thermal ALD of CoSi with Co(iPr-dad)2 precursor followed by SiH$_{2}$Cl$_{2}$ co-reactant on CoSi(100) (Co/Si termination), doses: 10 Pa for 2 s then 100 Pa for 10 s, with 5 s purges, iPr-dad: 1,4-diisopropyl-1,4-diazabutadiene
functional: a mean-field microkinetic model on optB88-vdW//rev-vdW-DF2 (worse than guessing on published processes)
remark: this model missed its lab check; growth from the precursor alone may be false; the model has no sink for the precursor's carbon, so any that stays limits growth; some by-products' volatility is assumed; no growth of CoSi, with solid C favoured; that may be false, as this functional puts deposition too far uphill
net Co deposition per ALD cycle at 200 °C: 0.011 atoms/nm²
net Si deposition per ALD cycle at 200 °C: 0.021 atoms/nm²
net Co deposition per ALD cycle at 300 °C: 0.060 atoms/nm²
net Si deposition per ALD cycle at 300 °C: 0.12 atoms/nm²

thermal ALD of CoSi2 on Si-terminated CoSi2(111) from CoCp(CO)2, then SiH4, doses: 10 Pa for 2 s then 100 Pa for 10 s, with 5 s purges
functional: a mean-field microkinetic model on rev-vdW-DF2 (worse than guessing on published processes)
remark: this model missed its lab check; growth from the precursor alone may be false; the model has no sink for the precursor's carbon, so any that stays limits growth; no growth of CoSi2, with solid SiC favoured; that may be false, as this functional puts deposition too far uphill
net Co deposition per ALD cycle at 100 °C: 0.00 atoms/nm²
net Si deposition per ALD cycle at 100 °C: 0.00 atoms/nm²
net Co deposition per ALD cycle at 200 °C: 0.00 atoms/nm²
net Si deposition per ALD cycle at 200 °C: 0.00 atoms/nm²
net Co deposition per ALD cycle at 300 °C: 0.00 atoms/nm²
net Si deposition per ALD cycle at 300 °C: 0.00 atoms/nm²

thermal ALD of Co on Co(0001) from CoCl2, then O2, then NH3, doses: 10 Pa for 2 s then 100 Pa for 10 s then 100 Pa for 10 s, with 5 s purges
functional: a mean-field microkinetic model on optB88-vdW//rev-vdW-DF2 (worse than guessing on published processes)
remark: this model missed its lab check; growth may be false or begin too cold, as the functionals may put it too far downhill; unlimited, CVD-like growth from an endless supply of gas, with solid Co3O4 favoured
net Co deposition per ALD cycle at 400 °C: 2.5 atoms/nm²